PBEsol ΔSCF on r²SCAN+rVV10 geometries gives a surface Zr atom (bonded to 6 O, and to O of the adsorbate; 1.2 Å below the adsorbate-free surface's top heavy atom) beside reacted EtCOOH (split into C3H5O2 (on Zr) and H (on O)) on hydroxyl-covered monoclinic ZrO<sub>2</sub>(-111) with a bridging OH density of 4.5 × 10¹⁴ cm⁻² (coverage 0.75 per nm²) (remark: its lab check passed, but had no case like this; other products may be lower; less sure for a transition metal in a compound) a Zr 3d5/2 BE shift from the substrate signal of 0.30 eV.

r²SCAN ΔSCF on r²SCAN+rVV10 geometries gives a Zr atom (in C6H18N3Zr; bonded to 3 N, and to 2 N of the surface) of the adsorbed product of the step N-H* + Zr(NMe2)4 → N-Zr(NMe2)3* + HNMe2 on β-Si3N4(0001) with 6.0 NH2 and 6.0 NH per nm² (coverage 0.67 per nm²) (remark: not checked against measurements; the product may have lower forms; less sure for a transition metal in a compound) a core-level Zr 3d5/2 binding-energy shift (relative to Zr bonded to 4 N in gaseous Zr(NMe2)4) of -1.04 eV, an initial-state part of the Zr 3d5/2 shift (relative to Zr bonded to 4 N in gaseous Zr(NMe2)4) of -0.14 eV and a final-state (screening) part of the Zr 3d5/2 shift (relative to Zr bonded to 4 N in gaseous Zr(NMe2)4) of -0.90 eV.

r²SCAN ΔSCF on r²SCAN+rVV10 geometries predicts that a Zr atom (in C7H11NZr; bonded to N and 5 C, and to 2 O of the surface) of the adsorbed product of the step O-H* + O-Zr(C5H5)(NMe2)2* → (O)2Zr(C5H5)(NMe2)* + HNMe2 (earlier: ZrCp(NMe2)3 binds at O-H and loses NMe2 as HNMe2) on amorphous SiO2 with 4.1 OH per nm² (coverage 0.69 per nm²) (remark: not checked against measurements; one small patch, and a learned potential made the glass; the surface is metastable, as it has a lower form; the product may have lower forms; less sure for a transition metal in a compound) has a core-level Zr 3d5/2 binding-energy shift (relative to Zr bonded to 3 N and 5 C in gaseous ZrCp(NMe2)3) of 2.07 eV, an initial-state part of the Zr 3d5/2 shift (relative to Zr bonded to 3 N and 5 C in gaseous ZrCp(NMe2)3) of 2.35 eV and a final-state (screening) part of the Zr 3d5/2 shift (relative to Zr bonded to 3 N and 5 C in gaseous ZrCp(NMe2)3) of -0.28 eV.

PBEsol ΔSCF on r²SCAN+rVV10 geometries predicts that a Zr atom (bonded to 4 Cl, and to 2 O of the surface) of intact adsorbed ZrCl4 on am-InGaZnO<sub>4</sub> with a surface OH concentration of 6.9 per nm² (coverage 0.86 per nm²) (remark: not checked against measurements; one small patch, and a learned potential made the glass; the surface is metastable, as it has a lower form; a bond of the surface opens; less sure for a transition metal in a compound) has a shift in Zr 3d5/2 core ionisation energy relative to zirconium attached to 4 Cl in ZrCl<sub>4</sub> gas of -2.90 eV.

r²SCAN ΔSCF on r²SCAN+rVV10 geometries predicts that a Zr atom (bonded to 4 Cl and H) of intact adsorbed ZrCl4 on Si0.5Ge0.5(100)-(2×1), with one H on each dimer atom (coverage 0.82 per nm²) (remark: not checked against measurements; one random arrangement of the alloy; less sure, as electrons probably drifted into a level that the hole pulls down; less sure for a transition metal in a compound) has a shift in Zr 3d5/2 core ionisation energy relative to zirconium attached to 4 Cl in ZrCl<sub>4</sub> gas of -2.01 eV and a final-state contribution to the Zr 3d5/2 core-level shift relative to Zr bonded to 4 Cl in gas-phase ZrCl<sub>4</sub> of -1.67 eV.

HSE06 ΔSCF on r²SCAN+rVV10 geometries gives a Zr atom (bonded to 3 N and C, and to 3 O of the surface) of intact adsorbed ZrCp(NMe2)3 on bare α-Al2O3(0001) (coverage 0.73 per nm²) (remark: not checked against measurements; partly dissociated, with a bond stretched by over 18%; at best metastable, as a reacted form is lower; less sure for a transition metal in a compound) a core-level Zr 3d5/2 binding-energy shift (relative to Zr bonded to 3 N and 5 C in gaseous ZrCp(NMe2)3) of 1.44 eV.

PBEsol ΔSCF on r²SCAN+rVV10 geometries gives a Zr atom (in Cl3Zr; bonded to 3 Cl, and to 2 O of the surface) of the adsorbed product of the step O-H* + ZrCl4 → O-ZrCl3* + HCl on hydroxylated wurtzite ZnO(0001) with a bridging OH density of 5.6 × 10¹⁴ cm⁻² (coverage 0.92 per nm²) (remark: not checked against measurements; the slab has an unscreened polarization field; the product may have lower forms; less sure, as electrons probably drifted into a level that the hole pulls down; less sure for a transition metal in a compound) a shift in Zr 3d5/2 core ionisation energy relative to zirconium attached to 4 Cl in ZrCl<sub>4</sub> gas of -4.56 eV.